formula	system	functional	energy of zero-point vibrations [eV]
gaseous SnBr2⁻	doublet, anion of: tin dibromide	ωB97X-D3(BJ)	0.029